Simulation summary

Q: What does PBEsol+DMFT give for CoPd2Ni5 in Cmmm?
A: The largest lasting moment of a d shell in the paramagnet is 1.668 μB and the largest instantaneous moment of a d shell is 1.898 μB.

Task: estimate the PBEsol+DMFT result for MnIrZn$_4$ in C2/m, monoclinic (+1.5% axial strain in the [100] direction).
Answer: largest lasting moment of a d shell in the paramagnet 3.341 μB and largest instantaneous moment of a d shell 3.488 μB